Calculated properties

formula	space group	case	method	result
Ti5Mo	Cmmm	on the lattice of V5Mo	hybrid DFT (HSE06)	DOS within ~0.2 eV of E_F 0.885 states/eV per atom
tetragonal Ti₂TaSn	P4/mmm	-	r²SCAN+rVV10	DOS within ~0.2 eV of E_F 0.633 states/eV per atom; average Fermi velocity 3.856 10⁵ m/s
PtAg3	Pm-3m	-1% biaxial strain in the (111) plane	mBEEF	DOS within ~0.2 eV of E_F 0.300 states/eV per atom; average Fermi velocity 9.227 10⁵ m/s; strain energy E_s 2.194 meV atom⁻¹; average in-plane stress (tensile positive) -2.197 GPa
orthorhombic MoPd₂	Immm	-	DFT (PBEsol)	DOS within ~0.2 eV of E_F 0.677 states/eV per atom; average Fermi velocity 4.614 10⁵ m/s; isotropic shear modulus μ (Hill approximation) 114.3 GPa; E_VRH 298.0 GPa; VRH Poisson's ratio 0.303; polycrystalline longitudinal sound velocity 5.866 km/s
tetragonal WRu₃	P4/mmm	-	DFT-LDA	DOS within ~0.2 eV of E_F 0.956 states/eV per atom
rhombohedral PtAlO₂	R-3m	-	hybrid DFT (HSE06)	DOS within ~0.2 eV of E_F 0.062 states/eV per atom; isotropic shear modulus μ (Hill approximation) 127.9 GPa; E_VRH 326.3 GPa; stiffness matrix element C11 405.7 GPa; stiffness matrix element C12 138.3 GPa; stiffness matrix element C13 94.70 GPa
hexagonal Ni₃N	-	+1.2% biaxial strain in the (10-10) plane	DFT (PBEsol)	DOS within ~0.2 eV of E_F 0.604 states/eV per atom; strain energy E_s 2.652 meV atom⁻¹; average in-plane stress (tensile positive) 3.603 GPa
trigonal PbGe₇	P3m1	-	DFT (r2SCAN)	DOS within ~0.2 eV of E_F 0.119 states/eV per atom
Mg3NbIr4	P4/mmm	-	DFT-LDA	DOS within ~0.2 eV of E_F 0.226 states/eV per atom
B31 NiSi	-	+1% uniaxial strain along [100]	r²SCAN+rVV10	DOS within ~0.2 eV of E_F 0.235 states/eV per atom; strain energy E_s 0.760 meV atom⁻¹; σ (uniaxial, tension positive) 2.066 GPa
trigonal Hf₃Pt₂	P-3m1	-	hybrid DFT (HSE06)	DOS within ~0.2 eV of E_F 0.842 states/eV per atom; stiffness matrix element C11 207.3 GPa; stiffness matrix element C12 145.4 GPa; stiffness matrix element C13 108.5 GPa; stiffness matrix element C33 158.5 GPa; stiffness matrix element C44 -49.88 GPa
MgLa2Y	P4mm	-	GAM	DOS within ~0.2 eV of E_F 1.750 states/eV per atom; average Fermi velocity 2.033 10⁵ m/s
ScCu4In	F-43m	+0.8% uniaxial strain along [001]	OFR2	DOS within ~0.2 eV of E_F 0.106 states/eV per atom; strain energy E_s 0.274 meV atom⁻¹; σ (uniaxial, tension positive) 1.156 GPa
tetragonal Ta₂Pd	P4/nmm	at 2 GPa	vdW-DF-cx	DOS within ~0.2 eV of E_F 0.784 states/eV per atom
hexagonal Ti₃N	P6₃22	-	r²SCAN+SOC	DOS within ~0.2 eV of E_F 0.475 states/eV per atom
tetragonal BaZn₂GeAl	I4mm	-	vdW-DF3-opt2	DOS within ~0.2 eV of E_F 0.338 states/eV per atom
orthorhombic InAlB₂Sb₄	Pmm2	-	r²SCAN+SOC	DOS within ~0.2 eV of E_F 0.038 states/eV per atom
trigonal Y₃Zn₂Ga	P-3m1	-	LDA (VWN)	DOS within ~0.2 eV of E_F 0.932 states/eV per atom
Ti3Mo3Ge2Si	P-62m	-	AM05	DOS within ~0.2 eV of E_F 0.817 states/eV per atom
hexagonal HfAg₂	P6/mmm	-	HISS	DOS within ~0.2 eV of E_F 0.496 states/eV per atom; average Fermi velocity 6.015 10⁵ m/s; isotropic shear modulus μ (Hill approximation) 44.23 GPa; E_VRH 117.2 GPa; stiffness matrix element C11 201.2 GPa; stiffness matrix element C12 92.38 GPa
tetragonal W₂Cu₃Zn	P4/mmm	on the lattice of W2Ir3Zn	optB86b-vdW	DOS within ~0.2 eV of E_F 0.441 states/eV per atom
Co7Ga	Fm-3m	-	PBEsol+SOC	DOS within ~0.2 eV of E_F 1.519 states/eV per atom; maximum atom-resolved spin moment 1.614 μB; largest magnitude of the atomic orbital moment μ_L 0.087 μB
tetragonal YHf₂Rh₃	P4/mmm	-	MS-B86bl	DOS within ~0.2 eV of E_F 0.749 states/eV per atom
rhombohedral Ta₂ZnGa₃	R-3m	-	HSE12s+SOC	DOS within ~0.2 eV of E_F 0.173 states/eV per atom
orthorhombic WRuRhPt	Pmmm	on the lattice of NbRuRhPt	DFT (r2SCAN)	DOS within ~0.2 eV of E_F 0.781 states/eV per atom; average Fermi velocity 3.731 10⁵ m/s
orthorhombic ZnNi₂In	Pmm2	on the lattice of ZnPt2In	rMS-RPBEl	DOS within ~0.2 eV of E_F 0.519 states/eV per atom; average Fermi velocity 5.523 10⁵ m/s
cubic LaYPdZn	F-43m	-	DFT-LDA	DOS within ~0.2 eV of E_F 0.715 states/eV per atom; average Fermi velocity 3.768 10⁵ m/s
tetragonal Hf₂NiAu	P4mm	-	revTPSS	DOS within ~0.2 eV of E_F 0.613 states/eV per atom; average Fermi velocity 3.887 10⁵ m/s
Mo6RuCo	Pm-3	-	DFT (r2SCAN)	DOS within ~0.2 eV of E_F 1.008 states/eV per atom; spin polarisation in the vicinity of the Fermi level -0.91 %; maximum atom-resolved spin moment 1.812 μB
orthorhombic CoSi	Pnma	+2.4% biaxial strain in the (001) plane, other dimensions held	DFT (PBEsol)	DOS within ~0.2 eV of E_F 0.701 states/eV per atom; strain energy E_s 18.70 meV atom⁻¹; average in-plane stress (tensile positive) 10.33 GPa
tetragonal Ru₂Ni₃Ag	P4/mmm	-	DFT (PBEsol)	DOS within ~0.2 eV of E_F 1.351 states/eV per atom
Ga3Al2AsBi4	Imm2	on the lattice of Ga3Al2AsSb4	r²SCAN+D4	DOS within ~0.2 eV of E_F 0.018 states/eV per atom